reaction of MoI4 gas with 2 CH3OH gas to form solid molybdenum, 2 HCHO(g) and 4 HI(g) by optB88-vdW//rev-vdW-DF2 (remark: this method missed its lab check, putting depositions too far uphill) => electronic reaction energy ΔEr 3.50 eV, ΔG_rxn (200 °C, each gas at 1 bar) 1.04 eV, ΔG_rxn (300 °C, each gas at 1 bar) 0.67 eV, ΔG_rxn (400 °C, each gas at 1 bar) 0.29 eV
the reaction RhCp(CO)2(g) + 5/2 O3(g) → Rh(s) + 3/4 CpH(g) + CO2(g) + 9/4 CO(g) + 5/2 O2(g) + 1/4 H2O(g) by RPBE//rev-vdW-DF2 (remark: this method missed its lab check, putting depositions too far uphill) => electronic reaction energy ΔEr -7.18 eV, ΔG_rxn (200 °C, each gas at 1 bar) -9.48 eV, ΔG_rxn (300 °C, each gas at 1 bar) -9.94 eV, ΔG_rxn (400 °C, each gas at 1 bar) -10.40 eV
the reaction Ir(acac)(CO)2(g) + 5/2 H2(g) → Ir(s) + 4 CO(g) + 3 CH4(g), acac: acetylacetonate by rev-vdW-DF2 (remark: this method missed its lab check, putting depositions too far uphill) => electronic reaction energy ΔEr 1.27 eV, ΔG_rxn (200 °C, each gas at 1 bar) -1.39 eV, ΔG_rxn (300 °C, each gas at 1 bar) -1.94 eV, ΔG_rxn (400 °C, each gas at 1 bar) -2.48 eV
reaction RuOF4(g) + 4/3 BH3(g) → Ru(s) + 4/3 BF3(g) + H2(g) + H2O(g) by RPBE//rev-vdW-DF2 (remark: this method missed its lab check, putting depositions too far uphill) => electronic reaction energy ΔEr -9.65 eV, ΔG_rxn (200 °C, each gas at 1 bar) -10.04 eV, ΔG_rxn (300 °C, each gas at 1 bar) -10.15 eV, ΔG_rxn (400 °C, each gas at 1 bar) -10.25 eV